| Formula | Space group | Theory | Enthalpy of formation [eV per atom] |
|---|---|---|---|
| Cs3ScF6 | Fm-3m | DFT (r2SCAN) | -3.5 |